Calculated properties

Within r2SCAN+rVV10, monoclinic Al2Cs3As3 (space group P21/m) is found to have a band center ε_4p − E_VBM of occupied As states of -1.65 eV.
Within r2SCAN+rVV10, orthorhombic ThPd3K2S6 (space group Fmmm) is found to have a band center ε_5f − E_VBM of occupied Th states of -1.53 eV, a per-atom electron population of the occupied S(3p) states of 4.6 and a band center ε_3p − E_VBM of occupied S states of -2.48 eV.
Within r2SCAN+rVV10, monoclinic U2YTl3Te6 (space group C2/m) is found to have a band center ε_5f − E_VBM of occupied U states of -0.28 eV, a per-atom electron population of the occupied Te(5s) states of 1.7, a band center ε_5s − E_VBM of occupied Te states of -11.25 eV, a per-atom electron population of the occupied Te(5p) states of 4.4 and a band center ε_5p − E_VBM of occupied Te states of -2.77 eV.
cubic GdAgCs2Cl6 (space group Fm-3m) was studied in r2SCAN+rVV10, where its band center ε_4f − E_VBM of occupied Gd states equals -3.93 eV, its per-atom electron population of the occupied Cl(3p) states equals 5.6 and its band center ε_3p − E_VBM of occupied Cl states equals -2.35 eV.
orthorhombic TiHgCs2S4 (space group Fddd) was studied in r2SCAN+rVV10, where its band center ε_3p − E_VBM of occupied S states equals -1.46 eV.
orthorhombic TiFeCs2S4 (space group Fddd) was studied in r2SCAN+rVV10, where its band center ε_3p − E_VBM of occupied S states equals -2.70 eV.
Within r2SCAN+rVV10, triclinic Hg2AgTlCl8 (space group P-1) is found to have a band center ε_5d − E_VBM of occupied Hg states of -6.39 eV, a per-atom electron population of the occupied Cl(3p) states of 5.5 and a band center ε_3p − E_VBM of occupied Cl states of -2.77 eV.
AcHIBr (space group R3m) was studied in r2SCAN+rVV10, where its band center ε_5p − E_VBM of occupied I states equals -0.92 eV, its per-atom electron population of the occupied Br(4p) states equals 5.3 and its band center ε_4p − E_VBM of occupied Br states equals -1.85 eV.
orthorhombic MnYCsS3 (space group Cmcm) was studied in r2SCAN+rVV10, where its band center ε_3p − E_VBM of occupied S states equals -2.26 eV.
Ba3Sn2P4 (space group C2/c) was studied in r2SCAN+rVV10, where its band center ε_3p − E_VBM of occupied P states equals -1.87 eV.
Within r2SCAN+rVV10, Rb2Mg2InCl7 (space group I4/mmm) is found to have a band center ε_3p − E_VBM of occupied Cl states of -2.09 eV.
Within r2SCAN+rVV10, orthorhombic SnMgBa2S5 (space group Cmc21) is found to have a band center ε_3p − E_VBM of occupied S states of -1.77 eV.
monoclinic Ga2TeS2 (space group Cc) was studied in DFT-r2SCAN, where its band center ε_5p − E_VBM of occupied Te states equals -2.33 eV, its per-atom electron population of the occupied S(3p) states equals 4.5 and its band center ε_3p − E_VBM of occupied S states equals -4.12 eV.
CuAu-ordered Ga2SbAs (space group P-4m2) was studied in r2SCAN+rVV10, where its band center ε_5p − E_VBM of occupied Sb states equals -2.97 eV, its per-atom electron population of the occupied As(4s) states equals 1.5, its band center ε_4s − E_VBM of occupied As states equals -11.33 eV, its per-atom electron population of the occupied As(4p) states equals 3.6 and its band center ε_4p − E_VBM of occupied As states equals -3.39 eV.
Ba2GeTe3 (space group C2/c) was studied in r2SCAN+rVV10, where its band center ε_5s − E_VBM of occupied Te states equals -9.86 eV, its per-atom electron population of the occupied Te(5p) states equals 5.0 and its band center ε_5p − E_VBM of occupied Te states equals -1.30 eV.
Within r2SCAN+rVV10, Bi4Po3Se3 (space group Cm) is found to have a band center ε_4p − E_VBM of occupied Se states of -2.65 eV.
Within DFT-r2SCAN, monoclinic Fe2TlS3 (space group P21/m) is found to have a band center ε_3p − E_VBM of occupied S states of -3.07 eV.
Rb2Sr2US6 (space group C2/m) was studied in r2SCAN+rVV10, where its band center ε_3p − E_VBM of occupied S states equals -1.28 eV.
Within r2SCAN+U+rVV10, monoclinic CoPbKCl5 (space group C2/c) is found to have a band center ε_3d − E_VBM of occupied Co states of -3.25 eV, a per-atom electron population of the occupied Cl(3p) states of 5.6 and a band center ε_3p − E_VBM of occupied Cl states of -2.05 eV.
monoclinic AlCdCuS3 (space group Cm) was studied in DFT-r2SCAN, where its band center ε_3p − E_VBM of occupied S states equals -4.11 eV.
Within r2SCAN+rVV10, monoclinic SnK5Sb3 (space group P21/c) is found to have a band center ε_5s − E_VBM of occupied Sb states of -8.08 eV, a per-atom electron population of the occupied Sb(5p) states of 4.3 and a band center ε_5p − E_VBM of occupied Sb states of -1.06 eV.
Within r2SCAN+rVV10, monoclinic LaBaAs2Se6 (space group P21/c) is found to have a band center ε_4s − E_VBM of occupied As states of -10.52 eV, a per-atom electron population of the occupied As(4p) states of 2.8, a per-atom electron population of the occupied Se(4p) states of 4.6 and a band center ε_4p − E_VBM of occupied Se states of -2.56 eV.
Within r2SCAN+rVV10, monoclinic LiRbGe2Cl6 (space group C2/c) is found to have a band center ε_3p − E_VBM of occupied Cl states of -2.18 eV.
Within r2SCAN+rVV10, monoclinic ThAg2Na2Se4 (space group C2/m) is found to have a band center ε_4p − E_VBM of occupied Se states of -2.37 eV.